Simulation summary

alpha-quartz SiO$_2$, pair made of O-site S and Si-site Sn (SO–SnSi), charge +3, spin 1/2, about C1 symmetry, nucleus: Sn with 3 O at 1.91 to 2.24 Å and 1 Si at 2.62 Å, part of the defect, 3.54 Å from the atom with the most spin by DD-PBE0 on HSE06 geometries (remark: the isotropic part lacks core polarization) => isotropic ¹¹⁹Sn hyperfine coupling a 0.94 MHz, axial ¹¹⁹Sn hyperfine coupling b (A∥ = a + 2b) -1.53 MHz
perovskite BaTiO$_3$ with 4 Ba replaced by La and 4 Ti by Ga in a supercell of 8 formula units, single special quasirandom structure, fully relaxed (zero stress), SG Cc by GGA-PBEsol (remark: not checked against measurements) => lowest zone-center optical phonon (40-atom cell, no LO-TO splitting) 61 cm-1, highest zone-center optical phonon (40-atom cell, no LO-TO splitting) 773 cm-1
an O vacancy with added NH near the interface of amorphous HfO2 on amorphous InGaZn4O7, 0.6 Å into the amorphous InGaZn4O7 from interface 1 by HSE (remark: one site in one model; a metastable level; the glass itself may hold the carrier; the passivant doesn't stay bonded at the defect; includes a wider rearrangement of the stack; an unsure charge correction; this method missed its lab check) => transition level above valence band of amorphous InGaZn4O7 (+5/+4) 1.97 eV
AlH$_2$Cl + SiH$_4$ → AlH$_3$ + SiH$_3$Cl (gas-phase ligand exchange) by transition-state theory with Eckart tunneling on PBE0-D3(BJ)//ωB97X-D3(BJ) (remark: not checked against measurements) => log10 of the rate constant in cm³ molecule⁻¹ s⁻¹ (100 °C, high-pressure limit) -22.3, log10 of the rate constant in cm³ molecule⁻¹ s⁻¹ (200 °C, high-pressure limit) -20.2, log10 of the rate constant in cm³ molecule⁻¹ s⁻¹ (300 °C, high-pressure limit) -18.8, log10 of the rate constant in cm³ molecule⁻¹ s⁻¹ (400 °C, high-pressure limit) -17.8
Si$_3$N$_4$ on (001) silicon, Si atom (bonded to 3 N at 1.72 to 1.86 Å and 1 Si at 2.46 Å; 3.5 Å from the defect's centre; 0.3 Å into the amorphous Si3N4 from the interface) at interstitial H (charge +1; 0.4 Å into the Si from the interface) in a stack by HSE (remark: one small model of the interface) => intrinsic-atomic-orbital (IAO) charge of Si (ground state) 1.09 e
protolysis reaction TaF$_5$(g) + CH$_3$C(O)OH(g) → Ta(CH$_3$C(O)O)F$_4$(g) + HF(g) by transition-state theory with Eckart tunneling on ωB97M-V//ωB97X-D3(BJ) (remark: this method missed its lab check on rates; overstated, as the saddle lies below the reactants) => log10 of the rate constant in cm³ molecule⁻¹ s⁻¹ (100 °C, high-pressure limit) -12.4, log10 of the rate constant in cm³ molecule⁻¹ s⁻¹ (200 °C, high-pressure limit) -12.9, log10 of the rate constant in cm³ molecule⁻¹ s⁻¹ (300 °C, high-pressure limit) -13.3, log10 of the rate constant in cm³ molecule⁻¹ s⁻¹ (400 °C, high-pressure limit) -13.4
germanium substituted for aluminum at the (112)[1-10] symmetrical tilt grain boundary in theta-CuAl$_2$, solute at the most compressed Al site of the GB, 1 atom per 0.83 nm² by r²SCAN (remark: not checked against measurements) => segregation energy from a substitutional site in bulk CuAl2 (negative if bound) 0.37 eV
monoclinic ZrO$_2$ [P2$_1$/c], O-site N (NO), O site with Zr coordination number 3 and average bond distance 2.09 Å, supercell moment 0 μB for charge +3, 1 μB for charge +2, metastable atomic arrangement for charge +2 by HISS (remark: one charge is never the lowest (negative U); the spin is unsure; this method missed its lab check) => transition level above valence band (+3/+2) 2.07 eV, transition level below conduction band (+3/+2) 4.07 eV
orthorhombic perovskite PbZrO$_3$ [Pbam], Zr-site Mn (MnZr) by HSE => distance from the Mn atom to its nearest neighbour, O (charge -2) 2.08 Å, displacement of the Mn atom from the lattice site (charge -2) 0.12 Å
amorphous In-Ga mixed oxide with a molar In-to-Ga ratio of 3:1, O atom (neighbours In at 2.03 Å (which has 4 O), In at 2.10 Å (6 O), In at 2.20 Å (5 O); 2.63 Å from the defect) at an O vacancy holding two H (charge 0; as two H on metals; the missing O was bonded to 3 In and 1 Ga; nearest metals Ga at 2.1 Å, In at 2.2 Å, In at 2.2 Å, In at 2.3 Å and In at 3.6 Å) by r²SCAN (remark: such values missed their lab check; a learned potential made the glass) => quadrupole coupling C_Q of ¹⁷O 5.60 MHz, field-gradient asymmetry η 0.58
Al-doped ferroelectric ZrO$_2$ (Pca21, 12.5% cation substitution, 3.12% of O sites vacant for charge compensation) with dopants filling adjacent (001) cation planes one after another, mechanically free, Zr$_{28}$Al$_4$O$_{62}$ cell, monodomain, long axis as 1, polarization as 3, sign of P taken from the fluorite reference by DFT-LDA (remark: not checked against measurements) => elastic constant C44 57 GPa, elastic constant C55 43 GPa, elastic constant C66 97 GPa
hexagonal Ru [P6$_3$/mmc], substitutional-interstitial Ta-C pair (Ta on the Ru site), 4.55 Å pair in a 96-site cell, 1 host atom common to both first shells, C–Ru coordination number 6 by r²SCAN (remark: not checked against measurements; may not be converged with the k-mesh) => binding energy (positive if they attract) -0.002 eV